Simulation summary

Within r2SCAN, Fr2Tl2I3Br (space group Pm) is found to have a frequency of the highest optical mode at Γ in the computed cell of 72.12 cm^-1 and an energy of mixing ΔE_mix (reference states: FrTlBr2 and FrTlI2, both in space group R-3m) of 4.991 meV/atom.
Ba2CaSiO5 (space group P-42m) was studied in MACE-MPA-0 (machine-learned potential), where its frequency of the highest optical mode at Γ in the computed cell equals 846.5 cm^-1.
Mn4BC (space group I422) was studied in PET-OMat-S (machine-learned potential), where its frequency of the highest optical mode at Γ in the computed cell equals 616.0 cm^-1.
tetragonal BaPbO3 (space group I4/mcm) was studied in PBEsol, where its frequency of the highest optical mode at Γ in the computed cell equals 597.6 cm^-1.
SrTa2O6 (space group Pbam) was studied in PBEsol, where its frequency of the highest optical mode at Γ in the computed cell equals 858.0 cm^-1.
RbBiO2 (space group C2/c) was studied in r2SCAN+D3(BJ), where its frequency of the highest optical mode at Γ in the computed cell equals 551.6 cm^-1.
Within PBEsol, CaSb2O6 (space group C2/m) is found to have a frequency of the highest optical mode at Γ in the computed cell of 757.0 cm^-1.
LaYSc2Ge2O10 (space group C2) was studied in MACE-MPA-0 (machine-learned potential), where its frequency of the highest optical mode at Γ in the computed cell equals 748.2 cm^-1.
Within r2SCAN, Cs2Al2Se3S (space group Pm) is found to have a frequency of the highest optical mode at Γ in the computed cell of 479.8 cm^-1 and an energy of mixing ΔE_mix (reference states: CsAlS2 and CsAlSe2, both in space group Ama2) of -3.150 meV/atom.
RbTlPdF3Br (space group Pm) was studied in r2SCAN, where its frequency of the highest optical mode at Γ in the computed cell equals 500.3 cm^-1 and its energy of mixing ΔE_mix (reference states: Rb2PdF3Br and Tl2PdF3Br, both in space group Amm2) equals -0.253 meV/atom.
Y3GeTeSe (space group C2) was studied in SevenNet-l3i5 (machine-learned potential), where its frequency of the highest optical mode at Γ in the computed cell equals 201.4 cm^-1 and its energy of mixing ΔE_mix (reference states: Y3GeTe2 and Y3GeSe2, both in space group Immm) equals 12.28 meV/atom.
Within PBEsol, Cd2As2O7 (space group C2/c) is found to have a frequency of the highest optical mode at Γ in the computed cell of 908.0 cm^-1.
Within r2SCAN, BaCa2Ta2O8 (space group R3m) is found to have a frequency of the highest optical mode at Γ in the computed cell of 959.4 cm^-1.
chalcopyrite AgGaTe2 was studied in PBEsol, where its frequency of the highest optical mode at Γ in the computed cell equals 200.0 cm^-1.
Within r2SCAN, WSe3 (space group Pm-3m) is found to have a frequency of the highest optical mode at Γ in the computed cell of 312.4 cm^-1.
ZnCd3Hg2Se4Te2 (space group Cm) was studied in r2SCAN, where its frequency of the highest optical mode at Γ in the computed cell equals 182.6 cm^-1 and its energy of mixing ΔE_mix (reference states: Cd2HgSe2Te and Zn2HgSe2Te, both in space group P3m1) equals 7.273 meV/atom.
BaCa2Se2S (space group Imm2) was studied in r2SCAN, where its frequency of the highest optical mode at Γ in the computed cell equals 235.4 cm^-1.
Within SevenNet-0 (machine-learned potential), AuInPd (space group F-43m) is found to have a frequency of the highest optical mode at Γ in the computed cell of 155.8 cm^-1.
Within SevenNet-l3i5+D3(BJ) (machine-learned potential), MgZnHgO3 (space group P2/m) is found to have a frequency of the highest optical mode at Γ in the computed cell of 699.9 cm^-1 and an energy of mixing ΔE_mix (reference states: Zn2HgO3 and Mg2HgO3, both in space group R-3m) of 0.339 meV/atom.
Within PBEsol, BaAl2O4 (space group C2) is found to have a frequency of the highest optical mode at Γ in the computed cell of 956.8 cm^-1.
Sn2Sb2Te2Se3 (space group Cm) was studied in r2SCAN, where its frequency of the highest optical mode at Γ in the computed cell equals 180.9 cm^-1.
InGaAl2P4 (space group I-4) was studied in PBEsol, where its frequency of the highest optical mode at Γ in the computed cell equals 444.3 cm^-1 and its energy of mixing ΔE_mix (reference states: InAlP2 and GaAlP2, both in space group I-42d) equals 6.717 meV/atom.
AgAlS2 (space group Pna21) was studied in PBEsol, where its frequency of the highest optical mode at Γ in the computed cell equals 451.7 cm^-1.
Within PBEsol, Sr2WO5 (space group C2/c) (ε_biax = -2.4% in the (001) plane) is found to have a frequency of the highest optical mode at Γ in the computed cell of 861.6 cm^-1, a strain energy per atom of 8.668 meV/atom and a mean biaxial stress (tension positive) of -4.242 GPa.